DFT results

triclinic C10H16N4O8P2 (P-1, triclinic) by r²SCAN+rVV10 => V/N 8.9 Å^3/atom
hexagonal YFe6Sn6 (P6/mmm, hexagonal) by DFT-r2SCAN => density of states at the Fermi level with spin-orbit coupling 0.43 per eV per atom